Cr3PdSi6 (C2/m) by GGA-PBE → calculated lowest unoccupied minus highest occupied band energy on the Brillouin-zone sampling grid (can exceed the band gap, 0 if smaller than 0.1 eV) 0.00 eV